compound & symmetry & expt. & theory & formation energy [eV/atom] \\
\hline
triclinic C₁₁H₁₂O₄ & P1̄, triclinic & - & r2SCAN+rVV10 & -0.32 \\
cubic ZrCo₄Pt & F4̄3m, cubic & - & r2SCAN & -0.32 \\
cubic Cs₄SrU₃O₁₂ & Im3̄m, cubic & - & r2SCAN & -3.00 \\
monoclinic Ba₄RhAuCl₂ & P2/m, monoclinic & - & r2SCAN+rVV10 & -1.36 \\
YRh3Ga2 & P6/mmm & - & r2SCAN & -0.83 \\
KI2 & C2/m & - & r2SCAN+rVV10 & -1.11 \\
trigonal EuMn₂Sb₂ & P3̄m1, trigonal & - & r2SCAN+rVV10 & -0.66 \\
YPd2Ga & Pnma & - & r2SCAN & -0.92 \\
monoclinic Ti₂Se₃ & C2/m, monoclinic & - & r2SCAN & -1.32 \\
PdTe2Se & P-1 & - & r2SCAN+rVV10 & -0.16 \\
NaLi2CuF6 & R3 & - & r2SCAN & -2.57 \\
monoclinic Cs₃ScS₃ & C2/m, monoclinic & - & r2SCAN+rVV10 & -1.73 \\
tetragonal CrRh₆Pd & P4/mmm, tetragonal & - & r2SCAN & -0.05 \\
triclinic Cu₅Cl₇ & P1̄, triclinic & - & r2SCAN & -0.67 \\
cubic KCe₂S₄ & Fd3̄m, cubic & - & r2SCAN+rVV10 & -2.03 \\
tetragonal Zr₃Se & P4₂/n, tetragonal & - & r2SCAN & -0.79 \\
monoclinic PbAcO₂I & P2₁/m, monoclinic & - & r2SCAN+rVV10 & -2.33 \\
monoclinic Sr₄Pd₂Zn & Cm, monoclinic & - & r2SCAN & -0.42 \\
tetragonal EuPt₂As₂ & P4/nmm, tetragonal & - & r2SCAN & -0.88 \\
triclinic C₂₀H₂₈Cu₃N₄O₁₆ & P1̄, triclinic & - & r2SCAN+rVV10 & -0.56 \\
monoclinic Ba₂CaUO₆ & C2/m, monoclinic & Ba2CaUO6 (perovskite type): formation enthalpy = -3295.8 kJ/mol (298.15 K, solution calorimetry) & r2SCAN & -3.39 \\
BaGdAgPo3 & Cmcm & - & r2SCAN+rVV10 & -1.22 \\
hexagonal YPdSn & P6̄2m, hexagonal & - & r2SCAN & -0.89 \\
tetragonal RhCu₆Au & P4/mmm, tetragonal & - & r2SCAN & -0.01 \\